amorphous SiO2 with 4.1 OH per nm², reaction PhCOOH → C7H5O2* + H* (by O-H scission, opening one of the surface's Si-O bonds; PhCOOH = benzoic acid), 1.45 nm² cell / HSE06-D3(BJ)//r2SCAN+rVV10 (remark: not checked against measurements; one patch of a glass that a learned potential made; the slab has a lower form) / reaction energy (from the separated reactants to the adsorbed products): -0.62 eV
bond-breaking step MoOF* → MoF* + O* on carbon-precovered molybdenum (110), 8.9 C nm⁻², slab area 1.12 × 10⁻¹⁴ cm² per cell / rev-vdW-DF2 (remark: this method puts whole depositions too far uphill; the surface itself rearranges; the layer rearranges into a higher form than its reference, and a lower one may exist; an adsorbed state may be short-lived; the layer has a lower arrangement that the search missed; may include a further rebuilding of the surface) / reaction energy (each species adsorbed separately): -0.89 eV
cyclo[CCHCH(O)CHCHCH](ads) + O(ads) → cyclo[CCCH(O)CHCHCH](ads) + OH(ads) on Ru(10-15) / optB88-vdW//rev-vdW-DF2 (remark: not checked against measurements) / reaction energy (each species adsorbed separately): 0.01 eV
W(110) with 3.5 F/nm² on the terrace, etch step *WOF2 + *F → WOF3(g) (the W is an adatom, and takes F from the terrace), periodic surface cell, 1.13 nm² in area / rev-vdW-DF2//r2SCAN+rVV10 (remark: not checked against measurements) / reaction energy (to the adsorbed products, before desorption): -0.06 eV / reaction energy (to the adsorbed product in its lowest form found): -0.20 eV
Si(111) whose top-layer Si atoms each carry one H, etch step (*Si)SiCl3 → *SiCl + SiCl2(g) (SiCl2 leaving), periodic surface cell, 1.15 nm² in area / ωB97M-V//r2SCAN+rVV10 (remark: not checked against measurements) / reaction energy (to the adsorbed products, before desorption): 1.50 eV
reaction Rh(acac)(cod)* + H* → Rh(cod)* + Hacac* on Rh(111), Hacac: acetylacetone (enol), acac: acetylacetonate, cod: 1,5-cyclooctadiene / RPBE//rev-vdW-DF2 (remark: this method puts whole depositions too far uphill) / reaction energy (each species adsorbed separately): -0.31 eV
loss of one Cl atom from adsorbed SiHCl2 to the Ni/Si-terminated NiSi(111) surface, leaving SiHCl* and Cl* / RPBE//rev-vdW-DF2 (remark: not checked against measurements) / reaction energy (each species adsorbed separately): -0.53 eV
clean copper (111) surface, reaction Ta(NMe2)5 → Ta(NMe2)4* + NMe2* (Ta(NMe2)5 = pentakis(dimethylamido)tantalum) at a full inhibitor layer of butanethiol (bound by BuSH → C4H9S* + ½ H2; 6.1 per nm²), less one molecule per cell,, 1.48 nm² of surface per supercell / r2SCAN+rVV10 (remark: not checked against measurements; a product has no bond to the surface, and might desorb; a surface atom is drawn up, over an unknown barrier) / reaction energy (from the separated reactants to the adsorbed products): 2.18 eV
Mo((CH3)3CN)(NH2)* → Mo(NH2)* + (CH3)3CN* on the Mo/N-terminated β-Mo2N(001) surface / optB88-vdW//rev-vdW-DF2 (remark: this method puts whole depositions too far uphill; the program warned about an electronic state) / reaction energy (each species adsorbed separately): 1.05 eV
surface decomposition of Ir(CH2CHCHCH2)* to Ir* + CH2CHCHCH2* over Ir(211) / rev-vdW-DF2 (remark: this method puts whole depositions too far uphill) / reaction energy (each species adsorbed separately): -0.05 eV